Computed values

With PBEsol, we obtain for Hf2Nb2C3 (C2/m) a magnetic moment of 0.0 μB/atom.

With r2SCAN, we obtain for Ta2Fe7 (Fmmm) a magnetic moment of 1.7 μB/atom.

Calculations on Ni2FeSe4 (C2/m) with r2SCAN yield a magnetic moment of 0.3 μB/atom.

Calculations on U3Pt5Si (Ima2) with r2SCAN (remark: the magnetic order is undecided) yield a magnetic moment of 0.8 μB/atom.

Calculations on CaMo5O8 (P2_1/c) with HSE06 yield a magnetic moment of 0.0 μB/atom.

Calculations on Cu6ZnGe (P-6m2) with r2SCAN+rVV10 yield a magnetic moment of 0.0 μB/atom.

With vdW-DF3-opt2, we obtain for Pb3TeSe2 (P-3m1) a magnetic moment of 0.0 μB/atom.

With r2SCAN, we obtain for Hf2NbGe2 (P4/mbm) a magnetic moment of 0.0 μB/atom.

Calculations on NdPd4As2 (P4_2/mnm) with r2SCAN (remark: 4f moments left out) yield a magnetic moment of 0.0 μB/atom.

With r2SCAN+U, we obtain for cubic spinel CdCr2O4 a magnetic moment of 0.9 μB/atom.

Calculations on Dy3Co3Cu (Cmcm) with r2SCAN (remark: 4f moments left out) yield a magnetic moment of 0.0 μB/atom.

With r2SCANh, we obtain for La11YIn8Ga12O48 (F222) a magnetic moment of 0.0 μB/atom.